We ran DFT-r2SCAN on an In atom (neighbours O at 2.03, 2.08, 2.13, 2.18 and 2.30 Å; nearest metal Ga at 2.95 Å; 4.71 Å from the defect) at an O vacancy (charge +1; the missing O was bonded to 1 In, 1 Ga and 1 Zn; nearest metals Ga at 1.7 Å, In at 2.0 Å, Zn at 2.3 Å, In at 3.2 Å and Zn at 3.4 Å) in amorphous mixed oxide of indium, gallium and zinc in the atomic proportions 4:2:3 (remark: a learned potential made the glass; this form is never the stable one in HSE06) and found that its site-projected s spin magnetisation (PAW sphere) is 0.001 electrons, its p-orbital spin population in the atom's PAW sphere is 0.002 electrons and its d-projected spin population within the atomic PAW sphere is 0.001 electrons. When the gas-phase reaction RhCp(C2H4)2 + NH3 → Rh(NH2)(C2H4)2 + CpH is calculated with transition-state theory on CCSD(T)//PBE0-D3(BJ) (remark: not checked against measurements; the saddle lies below the separated products; the barrier from the reactants' complex may be much higher), the log10 k_eff (s⁻¹) per molecule at 100 Pa co-reactant pressure and 200 °C is -17.1, the log10 k_eff (s⁻¹) per molecule at 100 Pa co-reactant pressure and 300 °C is -13.7 and the log10 k_eff (s⁻¹) per molecule at 100 Pa co-reactant pressure and 400 °C is -11.4. When gaseous SiMe(NC4H8)⁺ (doublet, cation of: methyl(pyrrolidino)silicon) is calculated with ωB97X-D3(BJ), the Si–C distance (center to ligand) is 1.852 Å, the Si–N distance is 1.640 Å and the C–Si–N angle is 119 degrees. We ran a mean-field microkinetic model on r2SCAN+rVV10//rev-vdW-DF2 (worse than guessing on published processes) on ScBr3/Al(CH3)3 thermal ALD of Al3Sc (ScBr3 dosed first) on Al/Sc-terminated Al3Sc(111) (doses: 10 Pa for 2 s then 100 Pa for 10 s, with 5 s purges) (remark: this model missed its lab check; saturation is unsure, as dense layers rebuild the surface; no growth of Al3Sc, with solid C favoured; that may be false, as this functional puts deposition too far uphill; not yet steady) and found that its net growth per cycle of aluminum at a deposition temperature of 200 °C is 0.00 atoms/nm² and its net growth per cycle of scandium at a deposition temperature of 200 °C is 0.00 atoms/nm².